DFT results

TiAu$_2$ (#139), platinum at the titanium position (PtTi), site fraction 1/9 by LDA -> DOS within ~0.4 eV of E$_F$ 0.784 states/eV per atom, spin polarisation in the vicinity of the Fermi level 1.84 %, total magnetization of the cell 0.395 μB, largest on-site spin moment 0.064 μB
MnPt$_{12}$In$_3$ (#123) by r²SCAN -> DOS within ~0.4 eV of E$_F$ 0.652 states/eV per atom, spin polarisation in the vicinity of the Fermi level 9.54 %, largest on-site spin moment 3.995 μB
Ba$_2$Ir$_3$O$_9$ (#197), iron at the iridium position (FeIr), site fraction 1/6 by LDA -> DOS within ~0.4 eV of E$_F$ 0.601 states/eV per atom, spin polarisation in the vicinity of the Fermi level -4.24 %, total magnetization of the cell 2.156 μB, largest on-site spin moment 1.983 μB
Ag4Cu3 (I4mm), neutral Cu vacancy (site 2 of 3), 35-atom cell by GGA-PBEsol -> DOS within ~0.4 eV of E$_F$ 0.284 states/eV per atom
Ta$_3$V$_4$Sn (#123) by HSE -> DOS within ~0.4 eV of E$_F$ 0.809 states/eV per atom
SrNi$_2$Ga$_9$ (#191), lead at the gallium position (PbGa) (2-fold site), site fraction 1/18 by r²SCAN -> DOS within ~0.4 eV of E$_F$ 0.349 states/eV per atom
BaCaMg (I4mm), Ag substituting for Mg, 1 in 9 by AM05 -> DOS within ~0.4 eV of E$_F$ 1.100 states/eV per atom
Mg$_2$Ni$_3$As (#166) by GGA-PBEsol -> DOS within ~0.4 eV of E$_F$ 0.497 states/eV per atom
MnWIr$_6$ (#187) by vdW-DF2 (remark: not the ground state) -> DOS within ~0.4 eV of E$_F$ 0.895 states/eV per atom, spin polarisation in the vicinity of the Fermi level 34.89 %, largest on-site spin moment 2.945 μB, ΔE$_{mix}$ vs. P63/mmc WIr$_3$ and P63/mmc MnIr$_3$ -9.956 meV per atom
Hf$_2$TiWNi$_2$Si$_6$ (#8) by GGA-PBEsol -> DOS within ~0.4 eV of E$_F$ 0.555 states/eV per atom, ΔE$_{mix}$ vs. Amm2 HfTiNiSi$_3$ and Amm2 HfWNiSi$_3$ -9.120 meV per atom
Sr$_7$Bi$_3$O$_2$ (#139), lanthanum at the strontium position (LaSr) (site 3 of 3), site fraction 1/14 by r²SCAN -> DOS within ~0.4 eV of E$_F$ 0.469 states/eV per atom
Mg$_2$YSnN (#123), neutral magnesium-on-yttrium antisite defect (MgY), supercell of 30 atoms by HSE -> DOS within ~0.4 eV of E$_F$ 0.104 states/eV per atom
Au3AgSn3 (R-3) by LDA -> DOS within ~0.4 eV of E$_F$ 0.352 states/eV per atom
Pt$_2$Cu$_3$ (#12), neutral copper vacancy (VCu) (site 2 of 2), supercell of 30 atoms by r²SCAN+SOC -> DOS within ~0.4 eV of E$_F$ 0.601 states/eV per atom
Pt3S2Se2Te2 (P3m1), As substituting for Se (site 1 of 2), 1 in 8 by optB88-vdW -> DOS within ~0.4 eV of E$_F$ 0.270 states/eV per atom
TaZnAl$_2$ (#123) by r²SCAN -> DOS within ~0.4 eV of E$_F$ 0.378 states/eV per atom
LaNi4Zn8 (C2/m), Cu substituting for Zn (10-fold site), 1 in 16 by r²SCAN -> DOS within ~0.4 eV of E$_F$ 0.526 states/eV per atom
Sr$_2$MgIn$_3$Al$_4$ (#115), tin at the aluminum position (SnAl) (site 1 of 3), site fraction 1/16 by r²SCAN+rVV10 -> DOS within ~0.4 eV of E$_F$ 0.250 states/eV per atom
Ni$_4$Ga$_3$Ge (#146), neutral gallium-on-nickel antisite defect (GaNi) (next to 6 Ga, 1 Ge and 6 Ni), supercell of 32 atoms by GGA-PBEsol -> DOS within ~0.4 eV of E$_F$ 0.337 states/eV per atom
Ti6MoNi (I4/mmm) by r²SCAN -> DOS within ~0.4 eV of E$_F$ 1.307 states/eV per atom
Pd$_5$AuAs (#123) by HSE -> DOS within ~0.4 eV of E$_F$ 0.353 states/eV per atom
Sc2InHf2N5 (C2/m) by GGA-PBEsol -> DOS within ~0.4 eV of E$_F$ 0.229 states/eV per atom
NbO-type WN by r²SCAN+rVV10+SOC -> DOS within ~0.4 eV of E$_F$ 0.270 states/eV per atom
Ba$_2$PtZn$_3$Ga$_4$ (#115), silver at the platinum position (AgPt), site fraction 1/4 by HSE -> DOS within ~0.4 eV of E$_F$ 0.424 states/eV per atom